DFT results

Fe6PtNi2 (P-3m1) / GGA-PBEsol / electronic density of states near the Fermi level (within about 0.2 eV) 1.038 states/eV per atom / degree of spin polarisation around EF -61.43 % / maximum local spin moment 2.682 μB
La2InSi2 (C2/m) / GGA-PBEsol / electronic density of states near the Fermi level (within about 0.2 eV) 0.475 states/eV per atom
U2O2Cl5 (Cmmm) / GGA-PBEsol (remark: doubtful) / electronic density of states near the Fermi level (within about 0.2 eV) 1.669 states/eV per atom / degree of spin polarisation around EF 100 %
Hf2RhHg3 (P4mm) / r²SCAN / electronic density of states near the Fermi level (within about 0.2 eV) 0.514 states/eV per atom
Mn5Ni (Amm2), +3% uniaxial strain along [010] / BEEF-vdW / electronic density of states near the Fermi level (within about 0.2 eV) 1.366 states/eV per atom
CuSnO3 (R-3) / LDA / electronic density of states near the Fermi level (within about 0.2 eV) 0.536 states/eV per atom / degree of spin polarisation around EF -100 % / maximum local spin moment 0.606 μB
CaPt4In2Sn (R-3m) / GGA-PBEsol / electronic density of states near the Fermi level (within about 0.2 eV) 0.375 states/eV per atom
Ru3Ni5 (Cmmm), on the lattice of Fe3Ni5 / GGA-PBEsol / electronic density of states near the Fermi level (within about 0.2 eV) 1.409 states/eV per atom
LaAlO (P4/nmm) / LDA / electronic density of states near the Fermi level (within about 0.2 eV) 0.561 states/eV per atom
NaHf2Cl6 (P-31m) / v2-sregTM / electronic density of states near the Fermi level (within about 0.2 eV) 0.860 states/eV per atom
YCuNiGe2 (I-4m2) / WC / electronic density of states near the Fermi level (within about 0.2 eV) 0.388 states/eV per atom
Ta4N5 (I4/m) / GGA-PBEsol / electronic density of states near the Fermi level (within about 0.2 eV) 0.173 states/eV per atom
Co3AuAl4 (P3m1) / r²SCAN / electronic density of states near the Fermi level (within about 0.2 eV) 0.479 states/eV per atom / degree of spin polarisation around EF -37.54 % / maximum local spin moment 1.829 μB
Co2NiAl2 (R3m) / HSE12 / electronic density of states near the Fermi level (within about 0.2 eV) 0.140 states/eV per atom / degree of spin polarisation around EF 27.46 % / maximum local spin moment 1.980 μB
Sc4Ag2ZnAl (R-3m) / GGA-PBEsol / electronic density of states near the Fermi level (within about 0.2 eV) 0.936 states/eV per atom / Voigt–Reuss–Hill shear modulus 34.57 GPa / Young's modulus E in the Hill approximation 91.62 GPa / stiffness matrix element C11 151.1 GPa / stiffness matrix element C12 65.23 GPa / stiffness matrix element C13 45.88 GPa
YbNi2Ge2 (I4/mmm) / r2SCAN+rVV10 / electronic density of states near the Fermi level (within about 0.2 eV) 0.595 states/eV per atom
Ta2W3Nb2 (R-3m) / GGA-PBEsol / electronic density of states near the Fermi level (within about 0.2 eV) 0.818 states/eV per atom / Voigt–Reuss–Hill shear modulus 69.63 GPa / Young's modulus E in the Hill approximation 190.9 GPa / stiffness matrix element C11 338.9 GPa / stiffness matrix element C12 194.6 GPa / stiffness matrix element C13 209.7 GPa
LaAu2CuGa2 (P-3m1) / LDA / electronic density of states near the Fermi level (within about 0.2 eV) 0.547 states/eV per atom
Li2GaMnSe4 (P2/m) / GGA-PBEsol / electronic density of states near the Fermi level (within about 0.2 eV) 0.253 states/eV per atom / degree of spin polarisation around EF 39.51 % / maximum local spin moment 3.409 μB
BaO4 (P2/m) / r2SCAN-L / electronic density of states near the Fermi level (within about 0.2 eV) 0.731 states/eV per atom
Pb2FeBiO6 (Fm-3m), on the lattice of Ba2FeBiO6 / AM05 / electronic density of states near the Fermi level (within about 0.2 eV) 0.156 states/eV per atom / degree of spin polarisation around EF -83.56 % / maximum local spin moment 2.422 μB
Rh (Im-3m) / r2SCAN-L (remark: doubtful) / electronic density of states near the Fermi level (within about 0.2 eV) 1.807 states/eV per atom / maximum local spin moment 0.589 μB
Cu2NiSn (R3m), at 2.5 GPa / LDA / electronic density of states near the Fermi level (within about 0.2 eV) 0.415 states/eV per atom
TiPtCoCu (Pmmm) / GGA-PBEsol / electronic density of states near the Fermi level (within about 0.2 eV) 0.253 states/eV per atom / mean Fermi velocity ⟨vF⟩ 3.365 10⁵ m/s